DFT results

Formula & Space group & Case & Functional & Remark & Result \\
\hline
an extra Ru atom in amorphous La2O3 & - & charge +1, Fermi level at mid-gap, mean over cells' lowest sites & PBEsol on r2SCAN geometries & not checked against measurements; a learned potential made the glass; the glass settled further in some cells; this method may prefer other sites & solution energy (against bulk Ru) 1.97 eV; solution energy (against a free Ru atom) -5.80 eV \\
SiOCN glass (H atomic fraction 11%, model stoichiometry Si₄₀O₄₀N₁₈C₁₀H₁₄) & - & one He atom, lowest-energy site in one cell, centered 2.88 Å from the nearest atom of the pristine glass, shortest contact He–H 2.87 Å & r2SCAN on r2SCAN+rVV10 geometries & not checked against measurements; the glass is a bond-switching model & solution energy (from the free gas, negative if bound) -0.01 eV \\
an extra Na atom in amorphous Na2Si2O5 & - & charge +1, Fermi level at mid-gap, mean over cells' lowest sites & r2SCAN+rVV10 on r2SCAN geometries & not checked against measurements; a learned potential made the glass & solution energy (against bulk Na) -1.56 eV; solution energy (against a free Na atom) -2.69 eV \\
Si₂W & I4/mmm, No. 139 & Ag substituting for W (Ag_W), rich limits from the elemental reference phases or the onset of spontaneous vacancy formation, neglecting secondary compound phases & DFT (r2SCAN) & not checked against measurements; may not be converged with the cell's size & solution energy (W-rich, Ag from bulk Ag) 4.24 eV; solution energy (Si-rich, Ag from bulk Ag) 3.30 eV \\